DFT results

| compound | space group | system | method | mean outward shift of the defect site's first shell of neighbours [Å] | largest shift of a host atom [Å] |
|---|---|---|---|---|---|
| In$_6$AlPAs$_6$ | P1 | neutral In monovacancy (site 5 of 6), simulation box of 28 atoms | r2SCAN | -0.256 | 0.371 |
| ScGa$_2$AlO$_6$ | R3 | neutral Sc monovacancy, simulation box of 40 atoms | PBE | 0.129 | 0.374 |
| HfTiIr2Si4 | Pm | neutral Hf vacancy, 32-atom cell | r2SCAN | -0.132 | 0.337 |
| Cd$_2$AsP$_3$ | C2 | neutral Cd monovacancy, simulation box of 24 atoms | PBEsol | -0.010 | 0.098 |
| InTe | I4/mcm | neutral In monovacancy (10-fold site), simulation box of 32 atoms | PBEsol | -0.048 | 0.328 |
| HfZrSe$_3$Te | P3m1 | neutral Hf-on-Zr antisite, simulation box of 24 atoms | r2SCAN+D3(BJ) | -0.024 | 0.025 |
| Li5CuCl6 | P3m1 | neutral Cl vacancy (site 4 of 6), 36-atom cell | PBE | -0.248 | 0.628 |
| In$_3$GaAl$_2$Sb$_6$ | P3m1 | neutral In monovacancy (site 1 of 3), simulation box of 36 atoms | r2SCAN | -0.430 | 0.455 |